Ge–H bond oxidation in Ge(GeH3)3-H (germanium cluster model) by aqueous H2SO5, 3 extra explicit H2O, preassociated etchant at 1 mol/L, concerted oxidation by r2SCAN-D4/SMD//B3LYP-D4 (remark: this method missed its lab check) → relative Gibbs energy of the pre-reactive complex (25 °C, separated reactants as zero) 30.6 kJ/mol, ΔG(separated reactants → TS, 25 °C) for concerted formation of Ge–O and H–O and cleavage of Ge–H and O–O 55.2 kJ/mol, free energy of the product complex with respect to the isolated reactants at 25 °C -357.0 kJ/mol
hydrolysis of Si(CH2CH2CF3)(CH3)2-OSiH3 at the Si-O bond by H2O in water (cluster model of a silylated oxide or low-k film), 3 additional explicit water molecules, pure water, associative mechanism by ωB97M-V/SMD//B3LYP-D4 (remark: this method missed its lab check) → relative Gibbs energy of the pre-reactive complex (25 °C, separated reactants as zero) 24.4 kJ/mol, G(TS1) − G(separated reactants) for Si–O formation at 25 °C 146.1 kJ/mol, ΔG of the adduct intermediate with respect to the separate reactants at 25 °C 136.3 kJ/mol, G_rel of transition state 2 (H transfer and Si–O bond rupture, 25 °C, zero at the isolated reactants) 145.7 kJ/mol, free energy of the product complex with respect to the isolated reactants at 25 °C 31.0 kJ/mol
the aqueous cleavage of the Si-O bond of Si-OH at a corner of the cube Si8O12, whose other corners bear H (a cluster model of SiO2) by water, 3 further explicit waters, in pure water, associative path by ωB97M-V/C-PCM//B3LYP-D4 (remark: this method missed its lab check) → relative Gibbs energy of the pre-reactive complex (25 °C, separated reactants as zero) 18.2 kJ/mol, G(TS1) − G(separated reactants) for Si–O formation at 25 °C 59.4 kJ/mol, relative Gibbs energy of intermediate 1 (adduct, 25 °C, separated reactants = 0) 59.6 kJ/mol, ΔG(IM2) relative to isolated reactants (adduct, T = 25 °C) 110.5 kJ/mol, Gibbs free energy of the third intermediate (adduct) relative to the separated reactants at 25 °C 56.3 kJ/mol, Gibbs free energy change at 25 °C on going from the separated reactants to transition state 4 (breaking of the Si-O bond) 60.4 kJ/mol
aq. ClO⁻ oxidation of SiH(OH)2-SiH3 (Si-Si bond, Si cluster model), 3 extra explicit H2O, [etchant] = 1 M, multistep oxidation pathway by r2SCAN-D4/SMD//B3LYP-D4 (remark: this method missed its lab check) → relative Gibbs energy of the pre-reactive complex (25 °C, separated reactants as zero) 0.7 kJ/mol, G(TS1) − G(separated reactants) for Si–O formation at 25 °C 30.3 kJ/mol, ΔG of the adduct intermediate with respect to the separate reactants at 25 °C 10.4 kJ/mol, Gibbs energy of the second transition state relative to the separated reactants (Si-O forms, Si-Si breaks and O-Cl breaks, 25 °C) 5.5 kJ/mol, free energy of the product complex with respect to the isolated reactants at 25 °C -517.9 kJ/mol
H3PO4 attack on Si(OH)3-OH in water with cleavage of the Si-O bond, 4 additional explicit water molecules, 1 M etchant, associative mechanism by r2SCAN-D4/SMD//B3LYP-D4 (remark: this method missed its lab check) → relative Gibbs energy of the pre-reactive complex (25 °C, separated reactants as zero) 2.0 kJ/mol, G(TS1) − G(separated reactants) for Si–O formation at 25 °C 58.5 kJ/mol, relative Gibbs energy of intermediate 1 (adduct, 25 °C, separated reactants = 0) 49.6 kJ/mol, ΔG(separated reactants → TS2) at 25 °C (H transfer) 53.7 kJ/mol, ΔG(IM2) relative to isolated reactants (adduct, T = 25 °C) 52.2 kJ/mol, Gibbs free energy of the third intermediate (adduct) relative to the separated reactants at 25 °C 43.6 kJ/mol
Al–O bond cleavage in AlCl2(H2O)-OAl(OH)2(H2O) (a cluster model of Al2O3) by F⁻ in aqueous solution, 1 M etchant, 3 more waters treated explicitly, bond from the metal to the incoming group forms first by PBE0-D3(BJ)/SMD//B3LYP-D4 (remark: this method missed its lab check; includes the metal's uptake of water; the metal may hold too few waters; forms with a further bridge, which can be much lower, were left out) → relative Gibbs energy of the pre-reactive complex (25 °C, separated reactants as zero) -20.7 kJ/mol, Gibbs free energy of the first transition state (Al-F bond formation and H transfer) relative to the separated reactants at 25 °C 17.3 kJ/mol, G_rel of the intermediate after coordination of a new non-water ligand to the metal and before bond cleavage (25 °C, reference: separated reactants) -54.9 kJ/mol, Gibbs free energy change ΔG on going from the separated reactants to the second TS (Al–O scission) at 25 °C -15.7 kJ/mol, free energy of the product complex with respect to the isolated reactants at 25 °C -36.8 kJ/mol
aqueous cleavage of the Si-O bond of Si(CH3)2-O in the ring Si(CH3)2O(SiH2O) (a cluster model of a low-k organosilicate) by HF with H3O⁺, associative reaction path, 1 M etchant as a preformed complex, 3 added explicit waters by LC-ωPBE-D3(BJ)/SMD//B3LYP-D4 (remark: this method missed its lab check) → relative Gibbs energy of the pre-reactive complex (25 °C, separated reactants as zero) 27.8 kJ/mol, Gibbs free energy of the first transition state (Si-F bond formation and H transfer) relative to the separated reactants at 25 °C 41.0 kJ/mol, relative Gibbs energy of intermediate 1 (adduct, 25 °C, separated reactants = 0) 43.2 kJ/mol, ΔG(IM2) relative to isolated reactants (adduct, T = 25 °C) 28.1 kJ/mol, G_rel of the 3rd TS (Si-O bond-breaking step, T = 25 °C, zero at isolated reactants) 39.0 kJ/mol, free energy of the product complex with respect to the isolated reactants at 25 °C -93.6 kJ/mol
HCl-induced Ti–N bond rupture in the oxidized titanium nitride surface model TiF3-NHTi(OH)3 under aqueous conditions, route starting with metal binding of the new group, in 1 M pre-associated etchant with 3 extra explicit solvent waters by ωB97M-V/C-PCM//B3LYP-D4 (remark: this method missed its lab check; includes the metal's uptake of water; the metal may hold too few waters; forms with a further bridge, which can be much lower, were left out) → relative Gibbs energy of the pre-reactive complex (25 °C, separated reactants as zero) -105.3 kJ/mol, G(TS1) − G(separated reactants) for Ti–Cl formation at 25 °C -78.9 kJ/mol, G_rel of the intermediate after coordination of a new non-water ligand to the metal and before bond cleavage (25 °C, reference: separated reactants) -105.1 kJ/mol, Gibbs free energy change ΔG on going from the separated reactants to the second TS (Ti–N scission) at 25 °C -69.7 kJ/mol, free energy of the product complex with respect to the isolated reactants at 25 °C -162.3 kJ/mol